Simulation summary

SnGeSi6 in Pmm2, 4 GPa by HSE06 => lowest optical phonon frequency at Γ (imaginary shown as negative) 74.01 cm^-1
Zr2Pt2GaP in I-42d by PET-OMat-S (machine-learned potential) => lowest optical phonon frequency at Γ (imaginary shown as negative) 73.60 cm^-1, orientation-averaged phonon thermal conductivity at room temperature 4.639 W/m·K, κ_L (⊥ c, 300 K) 4.966 W/m·K, phonon thermal conductivity along the c-axis at room temperature 3.983 W/m·K, average κ_L at room temperature (isotopically pure) 4.703 W/m·K
Mg4BeSe2Te3 in Imm2 by r2SCAN => lowest optical phonon frequency at Γ (imaginary shown as negative) 39.65 cm^-1
Cd2Be2S3Se in Pmm2 by r2SCAN => mass density 4.320 g/cm^3, mean distance to the closest neighbouring atom 2.271 Å, cell length a 3.743 Å, unit cell dimension b 3.782 Å, unit-cell parameter c 11.35 Å, average Be-site bond length (4 nearest neighbors) 2.197 Å
PdCo8 in I4/mmm, +3% biaxial strain in (001), no Poisson relaxation by r2SCAN+rVV10 => total magnetic moment per atom 1.73 μB/atom
SnIn4S7 in P-3m1 by rVV10 (remark: doubtful: the gap is so narrow that the bands may be crossed or inverted) => computed bandgap 0.05 eV
MgGe2HgTe4 in P2/m, keeping the MgSn2HgTe4 lattice by r2SCAN (remark: without LO-TO splitting) => ω_max(Γ) 174 cm^-1
PbAg2S2 in P-3m1 by r2SCAN (remark: without LO-TO splitting) => ω_max(Γ) 248 cm^-1